Simulation summary

Task: estimate the r²SCAN result for trigonal Ca3 Cu4 Sb4 (P-3m1, #164).
Answer: calculated electronic band gap Eg with SOC included 0.00 eV

Q: What does r²SCAN give for Ca4GaSn3 (Pmm2)?
A: The ρ × λ (worst axis) is 198 ×10⁻¹⁶ Ω m².

Task: estimate the r²SCAN result for Ba3YMg4 (P4/mmm).
Answer: net magnetization 0.0 μ_B/atom

Task: estimate the HSE result for monoclinic Cu1 La2 S4 (P2₁/c, #14).
Answer: calculated direct gap Eg^dir 2.51 eV and calculated electronic band gap Eg with SOC included 2.49 eV

Q: What does r²SCAN give for tetragonal B2 Fe5 Si1 W2 (P4/mbm, #127)?
A: The calculated electronic band gap Eg with SOC included is 0.00 eV.

Q: What does r²SCAN give for orthorhombic NaVOF₄·H₂O (Pna2₁, #33)?
A: The 11 component of the elastic stiffness tensor in Voigt notation is 39.2 GPa, the 12 component of the elastic stiffness tensor in Voigt notation is 11.7 GPa, the 13 component of the elastic stiffness tensor in Voigt notation is 17.1 GPa, the 22 component of the elastic stiffness tensor in Voigt notation is 24.5 GPa, the 23 component of the elastic stiffness tensor in Voigt notation is 14.5 GPa and the 33 component of the elastic stiffness tensor in Voigt notation is 44.8 GPa.

Q: What does r2SCAN+rVV10 give for Sn-119 Mossbauer data on monoclinic Ag2 Se4 Sn3 (C2/m, #12)?
A: The mean isomer shift δ with respect to CaSnO₃ or SnO₂ is 3.66 mm/s.

Q: What does r2SCAN+SOC give for triclinic Br6 K1 Mn1 Tl2 (P-1, #2)?
A: The anisotropy constant K is 0.19 MJ/m³, the magnetocrystalline anisotropy energy is 0.38 meV per magnetic atom and the spin magnetisation is 0.14 T.